DFT results

Within r²SCAN+rVV10, the band of the O-H stretch of weakly hydrogen-bonded OH bonded to Ga and Si (one mode per cell) at the reacting site before the step Ga-O-H* + HfCl4 → Ga-O-HfCl3* + HCl (earlier: GaMe3 binds at O-H and loses Me as CH4, then H2O replaces the grafted group's Me with OH, releasing CH4 (twice)) on α-cristobalite SiO2(101) with 4.9 single silanols per nm² (1.6 nm² cell) (remark: such values missed their lab check in r2SCAN+rVV10) is found to have a harmonic wavenumber of 3647 cm-1 and a harmonic wavenumber with D in place of H of 2655 cm-1.

The band of the Si-O stretch of O bonded to three Hf and Si (mixed with the Hf-O stretch of O bonded to Hf and Si; one mode per cell) at the reacting site after the step O-H* + Si(nPr)Cl3 → O-Si(nPr)Cl2* + HCl on hydroxylated monoclinic HfO2(-111) with terminal and bridging OH densities of 2.3 and 2.3 nm⁻² respectively (1.3 nm² cell) was studied in GGA-PBEsol (remark: such values missed their lab check in r2SCAN+rVV10; the product may have lower forms), where its harmonic wavenumber equals 574 cm-1.

The band of the antisymmetric deformation of SiH3 bonded to Ge (2 modes per cell) at the reacting site after the step SiH3CH3(g) → SiH3* + CH3* (at the two atoms of one dimer (bare Si and bare Ge)) on otherwise H-covered Si(001)-2×1 (2.4 nm² cell) was studied in rev-vdW-DF2 (remark: the product may have lower forms), where its harmonic wavenumber (intensity-weighted mean) equals 907 cm-1.